Formula & Space group & Functional & Result \\
\hline
As2BaNi & Cmcm & LDA & density of states within about 0.2 eV of the Fermi energy 0.397 states/eV per atom \\
Al3Mn2Ru & P4/mmm & PBEsol & bulk modulus B0 165 GPa \\
CaGa2Te4 & Cccm & PET-OMat-S (machine-learned potential) & ΘD (elastic) 166.1 K \\
CSe2TaTi & P3m1 & LDA & density of states within about 0.2 eV of the Fermi energy 0.384 states/eV per atom \\